DFT results

Within PBEsol with the coupling to phonons, orthorhombic intermetallic Y₃Ir₃Zn in No. 63 is found to have an electronic heat capacity coefficient γel of 15.07 mJ/(mol K²). Within r²SCAN, the (012) face of monoclinic LaO₆RuSrZn in No. 4 is found to have a surface formation energy of 1.35 J/m^2. Within r²SCAN, the (010) face of β-B₄O₇Sn is found to have an E_vac − E_VBM of 5.21 eV. The (100) surface of Hf2ZrN4 in Pnma was studied in r²SCAN, where its surface formation energy equals 1.77 J/m^2.